Calculated properties

Calculations on Co₃MnHf₂ (No. 166) (-1% (0001) biaxial strain) with LDA (remark: doubtful) yield an average volume per atom of 12.6 A^3/atom.